gas-phase silylation reaction B(CH3)3 + SiH4 → CH3B(CH3)SiH3 + CH4 by ωB97M-V//ωB97X-D3(BJ) (remark: not checked against measurements) → ΔrH(298 K) 30.1 kJ mol⁻¹, reaction free energy ΔG at 100 °C and 1 bar 27.6 kJ mol⁻¹, reaction free energy ΔG at 200 °C and 1 bar 26.5 kJ mol⁻¹, reaction free energy ΔG at 300 °C and 1 bar 25.3 kJ mol⁻¹, reaction free energy ΔG at 400 °C and 1 bar 24.1 kJ mol⁻¹